Simulation summary

[r2SCAN+rVV10 with HSE06 band edges] Cmc21 Gd3GaO6(110)/F-43m CdSe(110) heterostructure (remark: 4f levels left out): Ev(Gd3GaO6) - Ev(CdSe) = -1.15 eV, Ec(Gd3GaO6) - Ec(CdSe) = 2.79 eV